Within an optimally tuned hybrid (PBE-based, with a spin-orbit correction), BiCd2As3Cl4 (space group Pm) is found to have an offset of the lowest direct gap above the band gap, calculated with the optimally tuned hybrid of 0.00 eV.
Within an optimally tuned hybrid (PBE-based, with a spin-orbit correction), GaSbO4 (space group P2/c) is found to have an offset of the lowest direct gap above the band gap, calculated with the optimally tuned hybrid of 0.03 eV.
Ca3PbSe4 (space group I4/mmm, No. 139) was studied in an optimally tuned hybrid (PBE-based, with a spin-orbit correction), where its offset of the lowest direct gap above the band gap, calculated with the optimally tuned hybrid equals 0.00 eV.
Within an optimally tuned hybrid (PBE-based, with a spin-orbit correction), PbTiF6 (space group F-43m) is found to have an offset of the lowest direct gap above the band gap, calculated with the optimally tuned hybrid of 0.05 eV.
Within an optimally tuned hybrid (PBE-based, with a spin-orbit correction), KAsSe2 (space group P-1) is found to have an offset of the lowest direct gap above the band gap, calculated with the optimally tuned hybrid of 0.21 eV.
Within an optimally tuned hybrid (PBE-based, with a spin-orbit correction), Tl2SrO2 (space group P-3m1, No. 164) is found to have an offset of the lowest direct gap above the band gap, calculated with the optimally tuned hybrid of 0.14 eV.
Within an optimally tuned hybrid (PBE-based, with a spin-orbit correction), In2ICl (space group R-3m, No. 166) is found to have an offset of the lowest direct gap above the band gap, calculated with the optimally tuned hybrid of 0.21 eV.
tetragonal BaO2 was studied in an optimally tuned hybrid (PBE-based, with a spin-orbit correction), where its offset of the lowest direct gap above the band gap, calculated with the optimally tuned hybrid equals 0.00 eV.